Simulation summary

TiNb2MoN4 (space group No. 164), (0001)-plane biaxial strain: -1.5%, cell clamped out of plane by PBEsol → mean distance to the closest neighbouring atom 2.155 angstrom, shortest Nb nearest-neighbour distance 2.174 angstrom, maximum first-shell Nb–neighbour separation r_max 2.174 angstrom
Zn6SnO8 (space group Fm-3m) by WC → harmonic mean of the directional hole effective masses 0.820 m0
Fe9CoPd2 (space group No. 123), (001)-plane biaxial strain: +1.5% by LDA → magnetic moment 2.14 μ_B/atom
ZrGeO4 (space group I-4m2), +1.5% biaxial strain in the (110) plane by PBE → computed smallest valence-to-conduction band gap at the same k-point 2.650 eV
InGaSb2 (space group P3m1), +2% biaxial strain in the (0001) plane by PET-OMat-S+D3(BJ) (machine-learned potential) → energy relative to the unstrained structure 7.124 meV/atom, average in-plane stress (tensile positive) 1.750 GPa
Zn2STe (space group No. 156) by PBEsol → mean atomic volume 23.4 Å^3/atom
B2NAs (space group No. 160) by PBEsol → mean atomic volume 9.7 Å^3/atom
PbTeO3 (space group P21/m), +2% uniaxial strain along [010] by HSE06@PBE → computed smallest valence-to-conduction band gap at the same k-point 3.425 eV
GeTaCSn (space group No. 25) by r2SCAN → D_calc 8.163 g/cm3, mean distance to the closest neighbouring atom 2.249 angstrom, lattice parameter a 3.283 angstrom, cell parameter along the b axis 3.776 angstrom, lattice constant c 6.306 angstrom, Ta-site bond length averaged over the 2 nearest neighbours 2.080 angstrom
In2MnGeTe5 (space group P3m1) by PBEsol → computed bandgap energy 0.00 eV
4H-SiC (space group P63mc), -1% uniaxial strain along [0001] by PBEsol → static dielectric constant κ 10.5; vs expt.: unstrained SiC (4H, P63mc): static permittivity = 9.66 (300 K)
Ta2NbCo9 (space group No. 164), -1.5% strain applied along the [11-20] axis by PBEsol → mean atomic volume 11.4 Å^3/atom